{"formula": "chalcopyrite CdSnAs₂", "sg": "I4̄2d, No. 122", "experiment": "formation enthalpy = -60.7 kJ/mol", "xc": "r²SCAN+rVV10", "energy of formation [eV per atom]": -0.2}
{"formula": "ordered Mg₀.₂₅Zn₀.₇₅Se", "sg": "I4̄2m, No. 121", "xc": "r²SCAN+rVV10", "energy of formation [eV per atom]": -1.0}
{"formula": "AgGeSbSe₃", "sg": "Cc, No. 9", "xc": "r²SCAN", "energy of formation [eV per atom]": -0.2}
{"formula": "Cu₃CdO₄", "sg": "Pm3̄n, No. 223", "xc": "r²SCAN+U", "energy of formation [eV per atom]": -0.9}
{"formula": "CdCl₂", "sg": "R3̄m, No. 166", "experiment": "formation enthalpy = -391.5 kJ/mol, or -1.353 eV/atom (298 K)", "xc": "HSE06+D3", "energy of formation [eV per atom]": -1.3}
{"formula": "Na₃PaO₄", "sg": "P2/c, No. 13", "xc": "r²SCAN+rVV10", "energy of formation [eV per atom]": -2.8}
{"formula": "diamond cubic Si", "sg": "Fd3̄m, No. 227", "xc": "r²SCAN", "energy of formation [eV per atom]": 0.0}
{"formula": "Ca₃Ti₂O₇", "sg": "Pnma, No. 62", "experiment": "Ca3Ti2O7 (Cmc21): formation enthalpy = -4004 kJ/mol, or -3.4582 eV/atom (298 K)", "xc": "r²SCAN", "energy of formation [eV per atom]": -3.4}
{"formula": "Ba2YBiO6", "sg": "C2/m", "xc": "r²SCAN", "energy of formation [eV per atom]": -2.7}
{"formula": "EuTa₂WS₆", "sg": "Amm2, No. 38", "xc": "r²SCAN", "energy of formation [eV per atom]": -1.4}
{"formula": "HfAs₂Se₂", "sg": "R3̄m, No. 166", "xc": "r²SCAN+rVV10", "energy of formation [eV per atom]": -0.9}
{"formula": "Ni₇Pd", "sg": "P4/mmm, No. 123", "xc": "r²SCAN", "energy of formation [eV per atom]": 0.0}